PBE+D3(BJ) gives CrF2 (space group P21/c) (+2.4% biaxial strain in the (100) plane, other dimensions held) a mean NN distance of 1.996 angstrom, a shortest F–X distance (X in the first shell) of 1.996 angstrom and a first-shell F bond distance (max.) of 2.001 angstrom.
DFT (PBEsol) gives ordered Ba₀.₅Sr₀.₅NbO₃ (space group P4/mmm) (remark: doubtful) a mean NN distance of 2.179 angstrom and a lattice constant c of 8.084 angstrom.
DFT (PBE) gives Sr₂CdAlBi₄ (space group I4̄m2) (in the Sr₂CdInBi₄ lattice) a mean NN distance of 3.274 angstrom and an average Al-site bond length (12 nearest neighbors) of 3.419 angstrom.
DFT (PBEsol) gives Sr₂RuNbO₆ (space group I4/m) (uniaxial strain ∥ [110]: -3%, transverse dimensions constant) a mean NN distance of 2.080 angstrom, a shortest Sr–X distance (X in the first shell) of 2.579 angstrom and a first-shell Sr bond distance (max.) of 3.020 angstrom.